Simulation summary

formula; system; theory; remark; result
face-centered cubic Ir(111) with randomly deposited, annealed O at an areal density of 7.8 atoms/nm²; averaged over 2 configurations, surface cell area 102 Å²; LAK + Boltzmann transport; the same calculation in r2SCAN missed its lab check; "diffusivity of surface scattering, 1 - p (0 if perfectly specular) 0.936; Δρ·d per surface, thick-film limit 5.54 μΩ cm nm"
fcc Rh(111) slab with one F adsorbate atom per surface supercell; lateral cell area of 100 Å²; PBEsol + Boltzmann transport; the same calculation in r2SCAN missed its lab check; "diffusivity of surface scattering, 1 - p (0 if perfectly specular) 0.743; Δρ·d per surface, thick-film limit 3.88 μΩ cm nm; defect cross-section for diffuse scattering 12.1 Å²; rise in ρd above the clean-surface value, normalised to one defect per nm² 0.63 μΩ cm nm"
hcp Ru(10-10) with a C coverage of 7.6 atoms/nm², randomly deposited and annealed; mean of 2 samples, cut with its top layer 0.78 Å above the next, 92 Å² surface cell; r2SCAN + Boltzmann transport; this method missed its lab check; "diffusivity of surface scattering, 1 - p (0 if perfectly specular) 0.776; thickness-normalized surface resistivity contribution, Δρ·t per surface, thick film, current-direction average 5.25 μΩ cm nm; (ρ − ρ_bulk)·d per surface of a thick film, current parallel to [1-210] 6.92 μΩ cm nm; (ρ − ρ_bulk)·d per surface of a thick film, current parallel to [0001] 3.58 μΩ cm nm"
C-covered bcc Mo(100) (8.2 C/nm², random deposition followed by annealing); averaged over 2 configurations, surface cell area 159 Å²; LAK + Boltzmann transport; "the same calculation in r2SCAN missed its lab check; the bare face reconstructs in this cell"; "diffusivity of surface scattering, 1 - p (0 if perfectly specular) 0.767; Δρ·d per surface, thick-film limit 10.31 μΩ cm nm"
fcc Cu(111) slab with one Al adsorbate atom per surface supercell; lateral cell area of 89 Å²; LAK + Boltzmann transport; the same calculation in r2SCAN missed its lab check; "diffusivity of surface scattering, 1 - p (0 if perfectly specular) 0.431; Δρ·d per surface, thick-film limit 5.06 μΩ cm nm; defect cross-section for diffuse scattering 20.2 Å²; rise in ρd above the clean-surface value, normalised to one defect per nm² 2.37 μΩ cm nm"